| formula | system | functional | remark | defect transition level (+2/0) above EV of GaN [eV] | trap level (+2/0) below EC of GaN [eV] | Et − Ev (+2/0), a-SiO2 [eV] | (+2/0) charge transition level below the CBM of amorphous SiO2 [eV] |
|---|---|---|---|---|---|---|---|
| oxygen vacancy near the SiO2/GaN(1-100) interface | 3.5 Å deep in the a-SiO2 layer measured from interface 2, bonded to 2 Si | HSE06 | one site in one model; this method missed its lab check | 2.09 | 1.12 | 3.25 | 4.23 |